Simulation summary

r²SCAN gives tetragonal ScMg2Rh [I4/mmm] a σ_abs/V for a small spherical nanoparticle in water at λ = 400–700 nm of 22 μm²/μm³ and a σ_abs/V for a small spherical nanoparticle in water at λ = 700–1350 nm of 5.0 μm²/μm³. r2SCAN+rVV10 gives orthorhombic LaZnInSe3 [Pnma] an electron effective mass along the b axis of 0.29 m_e, an electron effective mass along the c axis of 1.4 m_e and an electron mass parallel to the a-axis of 1.5 m_e. r²SCAN gives Sc2ZrPd3 [Cmmm] a scandium 3d occupation number per atom of 1.7, a DOS-weighted average of E − EF over occupied Sc 3d states of -2.44 eV, a zirconium 4d occupation number per atom of 2.9, a DOS-weighted average of E − EF over occupied Zr 4d states of -2.58 eV, a palladium 4d occupation number per atom of 9.2 and a DOS-weighted average of E − EF over occupied Pd 4d states of -3.79 eV. r2SCAN+rVV10 gives rhombohedral K4LaTb3Se8 [R-3m] an effective mass of electrons in the (001) plane of 0.54 m_e and an electron effective mass along the c axis of 0.79 m_e.